{"formula": "the gas-phase reaction SiF4 + H2O → SiF3(OH) + HF", "xc": "transition-state theory on CCSD(T)//PBE0-D3(BJ)", "remark": "not checked against measurements; the barrier from the reactants' complex may be much higher", "common logarithm of the pseudo-unimolecular rate constant in s⁻¹ at 200 °C with the co-reactant at 100 Pa": -8.9, "common logarithm of the pseudo-unimolecular rate constant in s⁻¹ at 300 °C with the co-reactant at 100 Pa": -6.8, "common logarithm of the pseudo-unimolecular rate constant in s⁻¹ at 400 °C with the co-reactant at 100 Pa": -5.3}